GFN1-xTB (tight binding) gives TaMo₃S₈ (space group P6̄m2) (remark: doubtful: it relaxed to a cell whose proportions differ from the given one's by over 8%) an average volume per atom of 17.6 Å3/atom.
PET-OMat-S (machine-learned potential) predicts that SnBi (space group I-4m2) (+1.2% biaxial strain in the (100) plane) has a wavenumber of the lowest-lying optical phonon at the Brillouin zone centre (negative if imaginary) of 40.58 cm^-1.
GGA-PBE gives B2 PdAl (space group Pm3̄m) (-1% biaxial strain in the (110) plane) a density ρ of 7.692 g/cm^3, an avg. NN distance rNN of 2.638 angstrom, a minimum distance from Al to its nearest neighbors of 2.638 angstrom, a first-shell Al bond distance (max.) of 2.672 angstrom and a strain perpendicular to the (110) plane of 0.909 %. When unstrained PdAl (cubic, Pm-3m) is measured, the density is 7.812 g/cm³ (phase stable above 1128 K, X-ray).
LDA gives stannite Cu₂HgSiTe₄ (space group I4̄2m) an average volume per atom of 27.3 Å3/atom.